Simulation summary

DFT (r2SCAN) predicts that TaNbSi2N6 (Cm) has a magnetization M of 0.00 Bohr magnetons per atom.

DFT (r2SCAN) predicts that Nb2Cr3C4 (R-3m) (remark: the magnetic order is undecided) has a magnetization M of 0.24 Bohr magnetons per atom.

r2SCAN+U gives Be4 Ni1 O5 (Pca21) a magnetization M of 0.00 Bohr magnetons per atom.

DFT (r2SCAN) gives B3 W1 Zr1 (Cmcm) a magnetization M of 0.00 Bohr magnetons per atom.

DFT (r2SCAN) gives Y9C (P21/m) (remark: the magnetic order is undecided) a magnetization M of 0.30 Bohr magnetons per atom.

DFT (r2SCAN) gives Al2 Mn1 (I4/mmm) a magnetization M of 0.00 Bohr magnetons per atom.

r2SCAN+rVV10 gives Mo1 S6 V2 (P63/mmc) (remark: the magnetic order is undecided) a magnetization M of 0.21 Bohr magnetons per atom.

r2SCAN+rVV10 predicts that C4 N5 S3 (P-1) has a magnetization M of 0.00 Bohr magnetons per atom.